Computed values

[WC] AgMgBa (space group No. 62), In replacing Mg, substitution level 1/8 (remark: doubtful: it includes the strain energy of another functional's geometry): ΔE_sub = -0.54 eV
[MACE-MPA-0 (machine-learned potential)] hexagonal zirconium monoxide, B replacing O, substitution level 1/18: ΔE_sub = 3.36 eV
[r²SCAN] Pt2Al3 (space group P-3m1), Hf substituting for Al (6-fold site), 1 in 18: ΔE_sub = 0.95 eV
[PET-OMat-S (machine-learned potential)] CaSrRb₂As₂ (space group No. 115), Si replacing As, substitution level 1/8: ΔE_sub = 2.63 eV
[GGA-PBEsol] Ga₄ZnPt₃Y₂ (space group No. 21), Cu replacing Pt (4-fold site), substitution level 1/9: ΔE_sub = 1.26 eV
[LDA] Rb6HgS4 (space group P63mc), P substituting for S (8-fold site), 1 in 16 (remark: doubtful: it includes the strain energy of another functional's geometry): ΔE_sub = 3.33 eV
[GGA-PBEsol] Ga₄PAs₂Sb (space group No. 6), Ge replacing As (site 1 of 2), substitution level 1/8 (remark: doubtful): ΔE_sub = 0.83 eV
[GGA-PBEsol] MnCu₂AgSe₄ (space group No. 121), Cd replacing Ag, substitution level 1/4: ΔE_sub = -0.98 eV